Simulation summary

Calculations on wurtzite ZnO alloyed with Na and Y at 16.7% and 16.7% of the cation sites, respectively (fully relaxed, single Zn₃₂Na₈Y₈O₄₈ SQS) with r2SCAN+rVV10 yield a mean Born effective charge of O (perpendicular to c) of -2.10 e and a mean Born effective charge of O (along c) of -2.16 e.